* Rb3CeAc2Te6 (C2/m): r2SCAN+rVV10 electron band mass 30.00 mₑ
* RbMgAlF6 (Imma): r2SCAN electron band mass 0.54 mₑ